{"formula": "Fm-3m Ca(110) on C2/m Al2O3(100)", "xc": "r²SCAN+rVV10 with HSE06 band edges", "remark": "this method failed a lab check: a barrier's change between two metals on one substrate", "electron barrier [eV]": 1.04, "hole barrier [eV]": 5.60}
{"formula": "TiN(001) deposited on Al2O3(11−20) (corundum type)", "xc": "r²SCAN+rVV10 with HSE06 band edges", "electron barrier [eV]": 2.62}
{"formula": "film of Ni3S2(01-12) on CsCl(110)", "xc": "r²SCAN+rVV10 with HSE06 band edges", "remark": "this method failed a lab check: a barrier's change between two metals on one substrate", "electron barrier [eV]": 2.84, "hole barrier [eV]": 3.75}
{"formula": "Fm-3m Al(111) on Fd-3m C(111), fit 2", "measured": "Al on C (diamond): Schottky barrier for holes = 0.85 eV (hydrogen-terminated surface)", "xc": "r²SCAN+rVV10 with HSE06 band edges", "remark": "this method failed a lab check: a barrier's change between two metals on one substrate", "electron barrier [eV]": 4.19, "hole barrier [eV]": 1.11}
{"formula": "W(110) on Ga2O3(0001) (corundum structure)", "measured": "W on Ga2O3 (β): Schottky barrier for electrons = 0.91 eV (n-type, doping 5-8E18 per cm3, e-beam evaporated contact, ideality factor 1.40, I-V)", "xc": "r²SCAN+rVV10 with HSE06 band edges", "electron barrier [eV]": 1.19}
{"formula": "film of Re(0001) on Ba3As2O8(0001), lattice match 2", "xc": "r²SCAN+rVV10 with HSE06 band edges", "remark": "this method failed a lab check: a barrier's change between two metals on one substrate", "electron barrier [eV]": 2.06, "hole barrier [eV]": 4.21}
{"formula": "Im-3m Na(100) on R-3m CuCrO2(1-102)", "xc": "r²SCAN+rVV10 with HSE06 band edges", "remark": "this method failed a lab check: a barrier's change between two metals on one substrate", "electron barrier [eV]": 1.43, "hole barrier [eV]": 1.83}
{"formula": "film of Hf3AlN(021) on NaBr(100)", "xc": "r²SCAN+rVV10 with HSE06 band edges", "remark": "this method failed a lab check: a barrier's change between two metals on one substrate", "electron barrier [eV]": 0.859, "hole barrier [eV]": 4.48}
{"formula": "film of CoB(110) on orthorhombic SrZrO3(010)", "xc": "r²SCAN+rVV10 with HSE06 band edges", "remark": "this method failed a lab check: a barrier's change between two metals on one substrate", "electron barrier [eV]": 1.82, "hole barrier [eV]": 3.48}
{"formula": "film of Ba2Nb5O9(001) on SiC(110) [F-43m]", "xc": "r²SCAN+rVV10 with HSE06 band edges", "remark": "this method failed a lab check: a barrier's change between two metals on one substrate", "electron barrier [eV]": 0.856, "hole barrier [eV]": 1.37}
{"formula": "Rh(001) deposited on X1 oxyorthosilicate-structured La2SiO5(100)", "xc": "r²SCAN+rVV10 with HSE06 band edges", "electron barrier [eV]": 2.96}
{"formula": "Er3Si5/GaSb(100) Schottky contact", "xc": "r²SCAN with HSE06 band edges", "remark": "this method failed a lab check: a barrier's change between two contacts on one III–V crystal; this method failed a lab check: a barrier's change between two nitrides or other such compounds on Si or Ge; 4f levels left out", "electron barrier [eV]": 0.133, "hole barrier [eV]": 0.404}
{"formula": "V(100) contact to 1L WSi2N4", "xc": "r²SCAN+rVV10 with HSE06 band edges", "remark": "this method failed a lab check: a barrier's change between two contacts, against spectra", "electron barrier [eV]": 0.225, "hole barrier [eV]": 2.47}